DFT results

LAK gives Ca3O6Sc2 [I4/mmm, #139] (in the unit cell of Ca3Al2O6) a computed band gap of 3.52 eV.

r2SCAN gives Ba3SnS4 [Pmm2] an incompressibility of 39 GPa.